Computed values

| compound | system | method | remark | result |
|---|---|---|---|---|
| InGaZnO4 in a low-density amorphous state at 5.24 g/cm³ | O atom (neighbours Ga at 1.82 Å (which has 5 O), Ga at 1.92 Å (4 O), Zn at 1.97 Å (4 O); 2.48 Å from the defect) at interstitial H (charge -1; as H on metal; nearest metals Ga at 1.6 Å, In at 2.0 Å, Ga at 2.9 Å, Ga at 3.1 Å and Ga at 3.1 Å) | r2SCAN ΔSCF | not checked against measurements; a learned potential made the glass; usually not the lowest form at this charge; without the cell's charged background, about 0.2 eV higher per unit of positive charge | O 1s chemical shift in binding energy, referenced to the average of all O sites in the defect-free film -0.15 eV |
| amorphous SiO2 with 4.1 OH per nm² | O atom (bonded to O and Si of the surface) of adsorbed atomic O, coverage 0.69 per nm² | HSE06 ΔSCF on r2SCAN+rVV10 geometries | not checked against measurements; one small patch, and a learned potential made the glass; the surface is metastable, as it has a lower form; a bond of the surface opens; less sure, as electrons probably drifted into a level that the hole pulls down | ΔEB(O 1s) relative to O bound to 2 H in H2O(g) -0.36 eV |